Simulation summary

crystal; system; method; shortest hydrogen–tungsten distance, from the molecule to the surface [Å]; shortest silicon–tungsten distance, from the molecule to the surface [Å]; elevation of the precursor's Si above the highest non-hydrogen atom of the undisturbed layer [Å]; net Bader charge of the adsorbed molecule [e]
clean (110) surface of tungsten; "bis(diethylamino)silane adsorbed on a full inhibitor layer of aniline (bound by aniline → C6H6N* + ½ H2; 2.0 per nm²), less one molecule per cell,, 1.48 nm² cell"; r2SCAN+rVV10; 1.81; 2.52; -0.4; -0.72